Computed values

| formula | system | method | remark | most stable defect charge state with the Fermi energy at the valence-band maximum of In0.5Ga0.5As [e] | lowest-energy charge state with the Fermi level at the In0.5Ga0.5As CBM [e] |
|---|---|---|---|---|---|
| Ga-on-As substitution close to the interface of a pseudomorphic In0.5Ga0.5As layer on InP(001) | 1.0 Å deep in In0.5Ga0.5As from interface 1, site coordinated by 1 Ga and 3 In | HISS | one site in one model; shallow levels aren't counted | 0.00 | -1 |